Simulation summary

* rutile (titania), nearest-neighbor Al_Ti–V_O pair, charge 0, spin 1/2, about C1 symmetry, nucleus: Ti with 6 O at 1.91 to 2.01 Å, 3.54 Å from the atom with the most spin: DD-PBE0 on HSE06 geometries (remark: not checked against measurements) C_Q(⁴⁷Ti) 14.8 MHz